tetragonal TiNi2Ga (space group P4/mmm, No. 123), (001) in-plane biaxial strain of +0.8% by DFT (LDA) => density of states within about 0.2 eV of the Fermi level 0.832 states/eV per atom, mean Fermi velocity 2.471 10⁵ m/s
rhombohedral Zr2IrRh3 (space group R-3m, No. 166) by vdW-DF-C09 => density of states within about 0.2 eV of the Fermi level 1.041 states/eV per atom
SO2 (space group P42/mnm) by DFT (LDA) (remark: doubtful: it includes the strain energy of another functional's geometry) => energy relative to the Aea2 structure 838.9 meV/atom
hexagonal HfPdNiAl (space group P-6m2, No. 187) by optB88-vdW => computed band gap 0.00 eV
monoclinic Si2PN3 (space group P2_1, No. 4) by DFT-r2SCAN => onset of strong absorption (10 per μm) 3.155 eV, reflectance at 589 nm 22.76 %, refractive index at 589 nm 2.825, extinction coefficient at 589 nm 0.000, refractive index at 193 nm 2.693, extinction coefficient at 193 nm 1.716
cubic UPb (space group Pm-3m, No. 221) by DFT-HSE06 => density of states within about 0.2 eV of the Fermi level 0.575 states/eV per atom, spin polarisation near the Fermi level 15.94 %, largest spin moment on one atom 2.985 μB
1T-palladium diselenide, strained +2.4% in shear between [0001] and [1-100] by PET-OMAD-S (machine-learned potential) (remark: doubtful: it relaxed to a cell whose proportions differ from the given one's by over 8%) => energy relative to the unstrained cell 0.568 meV/atom, shear stress 0.425 GPa
tetragonal Co4Pd4PtCu4 (space group I4/m, No. 87) by BEEF-vdW => density of states within about 0.4 eV of the Fermi level 0.975 states/eV per atom, spin polarisation near the Fermi level -65.80 %, largest spin moment on one atom 1.846 μB